Compound; System; Functional; Center-to-ligand d_min(Mo–Cl) [Å]; Longest center-to-ligand Mo–Cl distance [Å]; Mo–N distance [Å]; Smallest Cl–Mo–Cl valence angle [°]; Largest Cl–Mo–Cl bond angle [°]; Smallest Cl–Mo–N valence angle [°]
gaseous MoCl5(NiPr2)⁻; doublet, anion of: pentachloro(diisopropylamido)molybdenum; ωB97X-D3(BJ); 2.350; 2.404; 1.934; 87; 178; 91